Computed values

We ran r2SCAN on the Ta3Sn/4H-SiC(000-1) metal-semiconductor junction and found that its areal energy density of the interface is 1.51 J m-2.
We ran r2SCAN on the NiBi2/4H-SiC(000-1) metal-semiconductor junction and found that its areal energy density of the interface is 1.07 J m-2.
We ran r2SCAN on the IrSi/InGaAs2(001) metal-semiconductor junction and found that its areal energy density of the interface is 1.29 J m-2.
We ran r2SCAN on Co2Si on AlGaAs2(001) and found that its areal energy density of the interface is 1.62 J m-2.